Calculated properties

[r2SCAN meta-GGA] Al replacing Co at the Σ11 (113)[11̄0] STGB in fluorite-structure CoSi₂, on the Co site under the strongest compression, 1 solute/0.94 nm² (remark: not checked against measurements; the solute relaxes over 1 Å off that site): solute segregation energy, referenced to a substitutional site in bulk CoSi₂ (negative values favour segregation) = 0.71 eV